First-principles data

elementary step Ta(NH)F4(ad) → TaF4(ad) + NH(ad) on ε-TaN(10-11) terminated by N atoms by rev-vdW-DF2 => tantalum-nitrogen distance in the activated complex (bond being broken) 2.59 angstrom, abs(ν_imag) at the TS, rigid slab 167 1/cm, transition-state net Bader charge of the adsorbate -1.25 e, ZPE correction to the forward barrier -0.08 eV